Calculated properties

[r2SCAN] amorphous In-Zn mixed oxide with a molar In-to-Zn ratio of 2:1, O atom (bonded to 3 In and 1 Zn at 1.95 to 2.28 Å), undefected host, quenched structure no. 3 (remark: such values missed their lab check; a learned potential made the glass): oxygen-17 quadrupolar coupling C_Q = -1.13 MHz, EFG tensor asymmetry = 0.62
[r2SCAN] amorphous InGaZnO4 of low density (5.24 g/cm³), O atom (bonded to 2 Ga and 1 Zn; 2.81 Å from the defect) at an O vacancy with one H 4.2 Å away (charge -1; as H on metal; the missing O was bonded to 2 In and 1 Zn; the metals nearest to the vacant site are In at 1.6 Å, In at 1.8 Å, Zn at 2.2 Å, Zn at 2.6 Å and In at 3.4 Å) (remark: not checked against measurements; a learned potential made the glass; metals trap two of the electrons, and in HSE06 such forms are almost never as stable as charge +1; without the cell's charged background, about 0.2 eV higher per unit of positive charge; with the core hole its sign may differ): ΔE_B(O 1s, initial state) with respect to the pristine-film O average = -0.49 eV, defect-induced initial-state shift in the O 1s binding energy of the same atom = -0.22 eV
[harmonic transition-state theory on optB88-vdW//rev-vdW-DF2] the reaction RuOF4* → RuF4* + O* on Ru(0001) precovered with 9.8 O per nm², 1.02 nm² cell (remark: the same calculation in rev-vdW-DF2 missed its lab check on clean surfaces' barriers; the layer rearranges into a higher form than its reference, and a lower one may exist; may be too fast, as any rise to the separated fragments isn't counted): log10 k_fwd (s⁻¹) at 200 °C = 7.9, log10 k_fwd (s⁻¹) at 300 °C = 8.7, log10 k_fwd (s⁻¹) at 400 °C = 9.3
[HSE06] interstitial H near the interface of HfO2 on Ge(001), 0.5 Å into the Ge from interface 2, the lower (001) face of Ge against HfO2, bonded to 1 O at charge +1, bonded to 1 O at charge -1 (remark: one site in one model; the H stays a proton, with its electrons on the stack's own atoms; its depth differs with its charge): spin-only total magnetic moment of the supercell, charge state -1 = 0.00 μB, d_min of the H atom (bond to O, q = -1) = 0.961 Å, IAO atomic charge of H for the defect in charge state -1 = 0.39 e